## Cr5Ga (space group C2/m)
HSE06+D3 results
computed band gap Eg: 0.30 eV

## EuGa2O4 (space group C2221)
r2SCAN+rVV10 results
computed band gap Eg: 0.00 eV